Calculated properties

Compound & Method & Remark & Result \\
\hline
bimolecular gas-phase exchange MoOF$_{4}$ + Zn(C$_{2}$H$_{5}$)$_{2}$ → MoO(C$_{2}$H$_{5}$)F$_{3}$ + Zn(C$_{2}$H$_{5}$)F & PW6B95-D3(BJ) on a saddle from the learned potential OrbMol-v2 & not checked against measurements; DFT didn't confirm this saddle & transition-state electronic energy relative to the separated reactants (singlet path) -13.3 kJ/mol \\
the gas-phase oxidative addition RhCl(CO) + Cl2 → RhCl3(CO) & PBE0-D3(BJ) on a saddle from the learned potential OrbMol-v2 & not checked against measurements; DFT didn't confirm this saddle & transition-state electronic energy relative to the separated reactants (triplet path) 18.9 kJ/mol \\